DFT results

[DFT (PBEsol)] PtBiSb (space group P2_13, #198), (211) surface: surface energy γ = 0.94 J/m²
[r2SCAN meta-GGA] Zr2Te (space group P6_3/mmc, #194), (10-10) surface: surface energy γ = 1.22 J/m²